Simulation summary

At the ωB97M-V//ωB97X-D3(BJ) level, gaseous OsH (name: osmium monohydride) shows an osmium 6s content of the orbital vacated by vertical electron removal of 59 %, an osmium 5d content of the orbital vacated by vertical electron removal of 40 % and an RMS radius of the orbital vacated by vertical ionization of 1.6 Å.